DFT results

| compound | system | method | Bader charge on Ru in the ground state [e] | final-state Bader charge of Ru, including the core-hole charge [e] |
|---|---|---|---|---|
| (0001) face of ruthenium with 25% of its hcp hollows filled by oxygen in a 2×2 superstructure | surface Ru atom (bonded to O and 9 Ru, and to C of the adsorbate; 1.1 Å below the adsorbate-free surface's top heavy atom; one of 2 alike) beside intact adsorbed C2H2, surface coverage 0.99 nm⁻² | r²SCAN on r²SCAN+rVV10 geometries | 0.34 | 0.00 |